First-principles data

Formula	System	Method	Remark	Result
aqueous cleavage of the Si-O bond of SiF3-OSi(OH)3 (a cluster model of SiO2) by water (helped by NH4⁺)	3 extra explicit H2O, [etchant] = 1 M, associative pathway	ωB97M-V/C-PCM//B3LYP-D4	this method missed its lab check; the change with temperature is unreliable	log10 of the per-bond transition state theory rate in s⁻¹ at 80 °C in 1 M etchant 3.8
the aqueous cleavage of the Si-N bond of Si(OH)3-NHBH2 (a cluster model of SiBN) by water	3 further explicit waters, in pure water, associative path	LC-ωPBE-D3(BJ)/SMD//B3LYP-D4	this method missed its lab check; the change with temperature is unreliable; ωB97M-V's Si-N barriers are far below those from measured etch rates	log10 of the per-bond transition state theory rate in s⁻¹ at 80 °C in pure H2O -4.8; log10 of the per-bond transition state theory rate in s⁻¹ at 160 °C in pure H2O -3.2
aqueous cleavage of the Ga-N bond of Ga(OH)2(H2O)-NHGa(OH)2(H2O) (a cluster model of GaN) by NH2OH (by its O)	1 M etchant, 3 more waters treated explicitly, bond from the metal to the incoming group forms first	r2SCAN-D4/SMD//B3LYP-D4	this method missed its lab check; the change with temperature is unreliable; the metal has fewer neighbors than in many solids, so may react far more easily than its film; the metal may hold too few waters; ωB97M-V's barriers on metals are below measured ones; forms with a further bridge, which can be much lower, were left out	log10 of the per-bond transition state theory rate in s⁻¹ at 80 °C in 1 M etchant 4.3
Si–N bond cleavage in Si(CH2SiH3)(OH)2-NHSiH3 (a cluster model of SiCN) by F⁻ in aqueous solution	3 extra explicit H2O, [etchant] = 1 M, associative pathway	r2SCAN-D4/SMD//B3LYP-D4	this method missed its lab check; the change with temperature is unreliable; ωB97M-V's Si-N barriers are far below those from measured etch rates	log10 of the per-bond transition state theory rate in s⁻¹ at 80 °C in 1 M etchant 1.4
the aqueous cleavage of the Si-O bond of Si(OH)2-O in the ring Si(OH)2O(SiH2O)2 (a cluster model of strained SiO2) by OH⁻	3 further explicit waters, etchant at 1 mol/L, associative path	ωB97M-V/C-PCM//B3LYP-D4	this method missed its lab check; the change with temperature is unreliable	log10 of the per-bond transition state theory rate in s⁻¹ at 80 °C in 1 M etchant 4.6
aqueous etch step in which HF2⁻ breaks the Si-N bond of Si(NH2)2-NH in silicon nitride modeled as the ring cluster Si(NH2)2NH(SiH2NH)2	3 extra explicit H2O, [etchant] = 1 M, associative pathway	LC-ωPBE-D3(BJ)/SMD//B3LYP-D4	this method missed its lab check; the change with temperature is unreliable; ωB97M-V's Si-N barriers are far below those from measured etch rates	log10 of the per-bond transition state theory rate in s⁻¹ at 80 °C in 1 M etchant 4.5
Ga–N bond cleavage in Ga(OH)2(H2O)-NH2 (a cluster model of GaN) by H3PO4 in aqueous solution	1 M etchant, 3 more waters treated explicitly, bond from the metal to the incoming group forms first	LC-ωPBE-D3(BJ)/SMD//B3LYP-D4	this method missed its lab check; the change with temperature is unreliable; the metal has fewer neighbors than in many solids, so may react far more easily than its film; the metal may hold too few waters; ωB97M-V's barriers on metals are below measured ones	log10 of the per-bond transition state theory rate in s⁻¹ at 80 °C in 1 M etchant 4.5; log10 of the per-bond transition state theory rate in s⁻¹ at 160 °C in 1 M etchant 5.6
the aqueous cleavage of the Si-Si bond of SiH(GeH3)2-SiH3 (a cluster model of SiGe) by water	3 further explicit waters, in pure water, direct path with no adduct	ωB97M-V/C-PCM//B3LYP-D4	this method missed its lab check; the change with temperature is unreliable	log10 of the per-bond transition state theory rate in s⁻¹ at 80 °C in pure H2O -12.0; log10 of the per-bond transition state theory rate in s⁻¹ at 160 °C in pure H2O -8.8
reaction in water of the HF2⁻ anion with the silicon nitride model compound Si(NH2)3-NH2 to break the Si–N bond	3 extra explicit H2O, [etchant] = 1 M, associative pathway	ωB97M-V/C-PCM//B3LYP-D4	this method missed its lab check; the change with temperature is unreliable; ωB97M-V's Si-N barriers are far below those from measured etch rates	log10 of the per-bond transition state theory rate in s⁻¹ at 80 °C in 1 M etchant 3.8
aqueous cleavage of the Ge-O bond of Ge(GeH3)3-OGeH3 (a cluster model of germanium's native oxide) by water	direct mechanism in pure water, no adduct, 3 extra explicit H2O	r2SCAN-D4/SMD//B3LYP-D4	this method missed its lab check; the change with temperature is unreliable	log10 of the per-bond transition state theory rate in s⁻¹ at 80 °C in pure H2O -2.3; log10 of the per-bond transition state theory rate in s⁻¹ at 160 °C in pure H2O -1.1
aqueous cleavage of the Ga-O bond of Ga(OH)2(H2O)-OZn(OH)(H2O)2 (a cluster model of an oxide of In, Ga, Zn or Sn, such as IGZO or ITO) by HF2⁻	1 M etchant, 3 more waters treated explicitly, bond from the metal to the incoming group forms first	ωB97M-V/C-PCM//B3LYP-D4	this method missed its lab check; the change with temperature is unreliable; the metal has fewer neighbors than in many solids, so may react far more easily than its film; the metal may hold too few waters; ωB97M-V's barriers on metals are below measured ones; forms with a further bridge, which can be much lower, were left out	log10 of the per-bond transition state theory rate in s⁻¹ at 80 °C in 1 M etchant 9.2
the aqueous cleavage of the Si-O bond of Si(OH)2F-OSi(OH)3 (a cluster model of SiO2) by water (helped by H2SO4)	3 further explicit waters, etchant at 1 mol/L, its parts already together, associative path	PBE0-D3(BJ)/SMD//B3LYP-D4	this method missed its lab check; the change with temperature is unreliable	lg(k/s⁻¹) per bond from Eyring theory at 80 °C and c(preassociated etchant) = 1 mol/L 2.6; lg(k/s⁻¹) per bond from Eyring theory at 160 °C and c(preassociated etchant) = 1 mol/L 2.2
HF2⁻-mediated Ge–Ge scission of Ge(GeH3)(SiH3)(OH)-GeH3 (a cluster representing SiGe) in aqueous medium	1 M etchant, +3 explicit H2O, direct reaction, no adduct formed	PBE0-D3(BJ)/SMD//B3LYP-D4	this method missed its lab check; the change with temperature is unreliable; ωB97M-V's barriers for Ge and SiGe are far above those from measured etch rates	log10 of the per-bond transition state theory rate in s⁻¹ at 80 °C in 1 M etchant -11.1
cleavage of the Si–O bond by aqueous OH⁻ in the Si(OSiH3)2(OH)-OSiH3 cluster model of SiO2	3 extra explicit H2O, [etchant] = 1 M, associative pathway	r2SCAN-D4/SMD//B3LYP-D4	this method missed its lab check; the change with temperature is unreliable	log10 of the per-bond transition state theory rate in s⁻¹ at 80 °C in 1 M etchant 2.3
HF2⁻-mediated Si–Si scission of SiH2(OH)-Si(GeH3)3 (a cluster representing SiGe) in aqueous medium	3 extra explicit H2O, [etchant] = 1 M, associative pathway	ωB97M-V/C-PCM//B3LYP-D4	this method missed its lab check; the change with temperature is unreliable	log10 of the per-bond transition state theory rate in s⁻¹ at 80 °C in 1 M etchant 2.6
wet-etch step in which aqueous HF breaks the Si-H bond of Si(OSiH3)(SiH3)2-H (cluster model for native oxide on silicon)	3 extra explicit H2O, [etchant] = 1 M, associative pathway	DLPNO-CCSD(T)/CBS//B3LYP-D4 plus ωB97M-V/SMD solvation	this method missed its lab check; the change with temperature is unreliable	log10 of the per-bond transition state theory rate in s⁻¹ at 80 °C in 1 M etchant -1.2